compound; space group; case; method; remark; result
CuI(110) slab; -; reaction Cu* + I* → Cu vacancy + CuI(g) at a top Cu atom (originally bonded to 3 I), 1.52 nm² cell; ωB97M-V//r²SCAN+rVV10; "not checked against measurements; includes a rearrangement of the surface; the vacancy's form may be peculiar to r2SCAN+rVV10"; energy to desorb the etch product 3.94 eV
GaMe3 adsorbed on a free monolayer of WS2; -; coverage 0.72 per nm², intact; ωB97M-V//r²SCAN+rVV10; not checked against measurements; binding energy to the surface (negative if bound) -0.57 eV
amorphous HfO2 substrate with 6.7 OH sites per square nanometer bearing the surface-bound MoOCl3 and Cl fragments of a dissociated MoOCl4 molecule; -; H2 adsorbed, 1.19 nm² cell, gas at 10 Pa; transition-state theory on ωB97M-V//r²SCAN+rVV10; "not checked against measurements; one patch of a glass that a learned potential made; the precursor's own reaction is doubtful; the reference surface relaxed to a lower form"; log10 of the equilibrium site occupancy (fraction of sites) by the intact molecule at 250 °C, neglecting reactions -6.6
SiC; P63mc; 4H polytype, in shear on (0001) along [2-1-10], other stresses relaxed; DFT-r2SCAN; -; min. phonon freq. (28% shear strain, small-supercell q-points, excl. Γ acoustic modes, imaginary if < 0) 3.60 THz
NH adlayer/ε-TaN(10-11) (N-terminated); -; 1.12 nm² cell; rev-vdW-DF2; "not checked against measurements; the surface itself rearranges; lies above a mixture of thinner and denser layers in rev-vdW-DF2"; adlayer formation energy per adsorbate at 10.7/nm², with gaseous NH3 and H2 as reference states -0.03 eV
reaction Ti(N(CH3)2)N* → Ti(N(CH3)2)* + N* on N/Ti-terminated TiN(100); -; -; optB88-vdW//rev-vdW-DF2; this method puts whole depositions too far uphill; reaction energy at infinite separation of the adsorbed species 3.13 eV
isolated neutral Li–Kr diatomic system; -; lowest electronic state found, spin-unrestricted; scalar-relativistic r²SCAN; -; "⟨S²⟩ at 0.35 Å 0.76; ⟨S²⟩ at 0.4 Å 0.76; ⟨S²⟩ at 0.45 Å 0.76; ⟨S²⟩ at 0.5 Å 0.76; ⟨S²⟩ at 0.6 Å 0.76; ⟨S²⟩ at 0.7 Å 0.76"
one Cu atom on free-standing monolayer 1T-SnS2 with two S vacancies, one in each face and as close as they can be; -; -; r²SCAN+rVV10; this method missed its lab check; "−ΔE_ads at the most stable site, relative to the free atom 3.42 eV; energy at the top of the pass-through barrier, relative to the atom far from the sheet -2.43 eV; energy change on moving one Cu atom from the bulk to its most stable site 0.72 eV; E_f of the penetration transition state (μ_Cu = bulk Cu) 1.70 eV; lowest-energy-site energy with respect to an adatom on the pristine monolayer -0.25 eV; saddle-point energy for permeation through the sheet, relative to an adatom on the pristine sheet 0.73 eV"
hydrolysis of Si(OH)3–N(CH3)2 (a cluster mimicking SiCN) at the Si–N bond promoted by H3PO4(aq); -; 3 further explicit waters, etchant at 1 mol/L, associative path; B3LYP-D4/C-PCM; "this method missed its lab check; ωB97M-V's Si-N barriers are far below those from measured etch rates"; free energy difference at 25 °C between the two points that fix the ωB97M-V barrier (upper minus lower) 28.3 kJ/mol
wurtzite GaN; P63mc; B on Ga's site next to a vacancy of Ga, charge -2, spin 1/2, about C1 symmetry, nucleus: N with 1 B at 1.60 Å and 2 Ga at 1.99 to 2.00 Å, with the most spin; r²SCAN on HSE06 geometries; -; "¹⁴N nuclear quadrupole coupling constant 3.31 MHz; net unpaired spin inside the atomic Voronoi polyhedron 0.808 electrons"
monoclinic HfO2, space group P21/c, doped with europium (12.5% of cation sites) and containing 3.12% compensating oxygen vacancies; -; stress-free, one quasi-random Hf28Eu4O62 cell; r²SCAN+rVV10; -; "monoclinic angle β 98.8 °; volume per cation 35.19 Å³"
isolated neutral Rb–Ba diatomic system; -; lowest electronic state found, spin-unrestricted; scalar-relativistic r²SCAN; -; "⟨S²⟩ at 2.4 Å 0.99; ⟨S²⟩ at 2.6 Å 1.00; ⟨S²⟩ at 2.8 Å 1.01; ⟨S²⟩ at 3 Å 1.01; ⟨S²⟩ at 3.25 Å 1.01; ⟨S²⟩ at 3.5 Å 1.02"